First-principles data

- CsKLiSb (cesium potassium lithium antimonide) [P2$_1$/m, no. 11]: PBEsol+D3 (remark: doubtful: it includes the strain energy of another functional's geometry) E$_{mix}$ (ref. K$_2$LiSb and Cs$_2$LiSb, both Cmcm) -6.905 meV/atom